1. LaSe₂F (space group P1̄): r2SCAN meta-GGA electronic permittivity 6.06, ionic permittivity 6.24, refractive index 2.46, birefringence 0.384, reflectance below the gap 0.178, electronic polarisability 14.4 Å³ per formula unit
2. Rb₂W₃O₉(TeO₃) (space group P31c), 300 K: r2SCAN meta-GGA lattice thermal conductivity (a) 1.5 W/(m K), lattice thermal conductivity (b) 1.5 W/(m K), lattice thermal conductivity (c) 0.57 W/(m K)
3. Sc₂O₂S (space group P6₃/mmc): HSE06 hybrid DFT electronic permittivity 5.35, refractive index 2.31, birefringence 0.009, reflectance below the gap 0.157, electronic polarisability 9.56 Å³ per formula unit
4. maleevite (BaSi₂B₂O₈): r2SCAN meta-GGA rms displacement along one axis at 0 K (Ba) 0.037 Å, rms displacement along one axis at 0 K (Si) 0.039 Å, rms displacement along one axis at 0 K (B) 0.050 Å, rms displacement along one axis at 0 K (O) 0.055 Å
5. LaAl₄ (space group I4/mmm): r2SCAN meta-GGA electron phonon coupling lambda 0.53, three lowest branches share of lambda 43 %, superconducting temperature 1.4 K, superconducting temperature anisotropic 1.4 K, superconducting temperature by McMillan's formula 1.6 K, superconducting temperature by Allen and Dynes formula 1.7 K
6. Mn₂FeNbO₆ (space group R3): r2SCAN+U mean on site force constant (Mn) 138 N/m, mean on site force constant (Fe) 225 N/m, mean on site force constant (Nb) 448 N/m, mean on site force constant (O) 184 N/m
7. CaZnGa3 (space group I-4m2): r2SCAN meta-GGA highest phonon energy 32 meV
8. CuInW₂O₈ (space group C2/c): r2SCAN meta-GGA rms displacement at 298 K (W, a) 0.068 Å, rms displacement at 298 K (W, b) 0.065 Å, rms displacement at 298 K (W, c) 0.058 Å, rms displacement at 298 K (O, a) 0.083 Å, rms displacement at 298 K (O, b) 0.085 Å, rms displacement at 298 K (O, c) 0.081 Å
9. Ba₃Sr₃As₄P₂ (space group P6̄2m): HSE06 + SOC undoped conductivity over relaxation time (600 K) 0.0010 ×10¹⁸ per Ω m s, undoped conductivity over relaxation time (900 K) 0.033 ×10¹⁸ per Ω m s
10. Ba2Sr3CaMg2Si4O16 (space group Pm), electrons: r2SCAN + SOC highest power factor over relaxation time (with a coefficient of at least 100 microvolt per K, 300 K) 2.7 ×10¹⁰ W/(m K² s), highest power factor over relaxation time (with a coefficient of at least 100 microvolt per K, 600 K) 7.7 ×10¹⁰ W/(m K² s), highest power factor over relaxation time (with a coefficient of at least 100 microvolt per K, 900 K) 15 ×10¹⁰ W/(m K² s)
11. MgMn₂(BO₃)₂ (space group R3̄), 600 K: r2SCAN+U median free path (heat carriers) 6.5 nm, median speed (heat carriers) 4.0 km/s, median lifetime (heat carriers) 1.4 ps
12. MgHg₂S₃ (space group Cmc2₁): r2SCAN+rVV10 and r2SCAN elastic constant (C44) 13.3 GPa, elastic constant (C55) 12.5 GPa, elastic constant (C66) 14.4 GPa